## cubic tin(IV) sulfide [Fm-3m, No. 225]
PW91 results
density of states within about 0.2 eV of the Fermi level: 1.034 states/eV per atom